First-principles data

formula	space group	case	theory	me* [m0]	experimental value
zirconium germanate	I4_1/a, No. 88	-	TM	1.03	-
carbon monoxide	Pnma, No. 62	under an applied pressure of 1 GPa	mBJ	1.60	-
SiC	P3m1	+2% biaxial strain in the (11-20) plane, other dimensions held	GFN1-xTB (tight binding)	0.62	unstrained SiC (α, wurtzite, P63mc): electron mass = 0.6 m_e
gallium(III) sulfide	I4_1md, No. 109	-	mTASK	0.66	-
Ba3ZnP2O	P4/mmm	-	DFT-HSE06	0.47	-
PdSiSe3	C2/m	+2% uniaxial strain along [100], other dimensions held	rev-vdW-DF2	0.33	-
Mg3Bi2S2Cl8	C2/m, No. 12	-	r2SCAN+D3(BJ)	0.97	-
CsRb3Pd2H8	P-4, No. 81	under an applied pressure of 2 GPa	HLE17	1.18	-